Calculated properties

trigonal divanadium nitride in P-31m, trigonal, Ag impurity, chemical potentials bounded by the elemental phases or spontaneous vacancy formation, competing compounds not considered by r2SCAN (remark: this method missed its lab check) -> equilibrium activation energy for diffusion by the V vacancy mechanism, relative to its most stable site (V-rich limit) 5.07 eV, equilibrium activation energy Q for diffusion via V vacancies in the N-rich limit, measured from its lowest-energy site 3.42 eV